Calculated properties

[r2SCAN with HSE06 band edges] Ag1 O3 P1 (space group No. 14), Li_i, at the chemical potential limit most favorable to the defect (remark: further charges may be stable): formation energy with the Fermi level at midgap = 1.25 eV
[DFT (r2SCAN)] Cl1 O4 Pr1 S1 (space group No. 14), (010) facet, top layer O (out of SO2), then Cl, SO (out of SO2), O, O, Pr, Pr, O, O and SO2: change in distance of the outermost O atoms from the slab midplane on relaxation = -0.01 Å
[hybrid DFT (HSE06)] La2 O9 Se3 (space group No. 62), N_O, on the 8d position, fractional coordinates 0.07, 0.04, 0.85: (3+/2+) thermodynamic transition level above the valence band edge = 0.49 eV, (3+/2+) thermodynamic transition level below the conduction band edge = 4.56 eV, (2+/+) thermodynamic transition level above the valence band edge = 1.19 eV, (2+/+) thermodynamic transition level below the conduction band edge = 3.87 eV, (+/−) thermodynamic transition level above the valence band edge = 1.94 eV, (+/−) thermodynamic transition level below the conduction band edge = 3.11 eV
[r2SCAN+rVV10] Cl1 O1 Pa1 Se1 (space group No. 160): average volume per atom = 21.7 Å3/atom